Computed values

Crystal	Case	Theory	Remark	Standard deviation of the initial-state In 1s core-level shift across atoms [eV]	Lowest In 1s binding energy relative to the mean over In atoms (initial state) [eV]	Maximum initial-state In 1s binding-energy shift relative to the mean over these atoms [eV]
a-InGaZnO (In:Ga:Zn = 1:4:1)	12 In atoms, non-defective cell, melt-quench realization 4	r²SCAN	not checked against measurements; a learned potential made the glass	0.36	-0.86	0.43